We ran r2SCAN ΔSCF on r2SCAN+rVV10 geometries on a Cl atom (bonded to Al; accepting an H bond from O) of intact adsorbed AlMe2Cl on Si(100)-(2×1) with every dimer capped by one OH and one H, the OH groups aligned on one side of the row (coverage 0.85 per nm²) (remark: not checked against measurements) and found that its core-level Cl 2p3/2 binding-energy shift (relative to Cl bonded to Al in gaseous AlMe2Cl) is -2.19 eV, its initial-state part of the Cl 2p3/2 shift (relative to Cl bonded to Al in gaseous AlMe2Cl) is -0.55 eV and its final-state (screening) part of the Cl 2p3/2 shift (relative to Cl bonded to Al in gaseous AlMe2Cl) is -1.64 eV. When a Cl atom (bonded to Ti, and to Al of the surface; Cl-Ti 2.47 Å, Cl-surface Al 2.27 Å) of intact adsorbed TiCl4 on bare α-Al2O3(0001) (coverage 0.73 per nm²) is calculated with r2SCAN ΔSCF on r2SCAN+rVV10 geometries (remark: not checked against measurements; partly dissociated, with a bond stretched by over 18%), the ΔBE(Cl 2p3/2) vs. Cl bonded to Ti in TiCl4(g) is -1.20 eV, the initial-state contribution to the Cl 2p3/2 core-level shift relative to Cl bonded to Ti in gas-phase TiCl4 is -0.41 eV and the final-state effect on the Cl 2p3/2 core-electron binding energy shift from Cl bonded to Ti in gaseous TiCl4 is -0.79 eV.